{"compound": "MgPdAgIn", "space_group": "F-43m", "method": "r²SCAN", "reflectance dip wavelength [nm]": 540, "R at the reflectance dip [%]": 18}
{"compound": "PbTaNbO6", "space_group": "P-31c", "method": "r²SCAN", "atomic volume [Å3/atom]": 14.5}